First-principles data

Compound	Space group	Theory	Lowest zone-center optical phonon frequency (negative if imaginary) [cm-1]
tetragonal Zr3S	I-4	PBEsol	67.99
BaYNO	Pca21	SevenNet-0+D3(BJ) (machine-learned potential)	53.36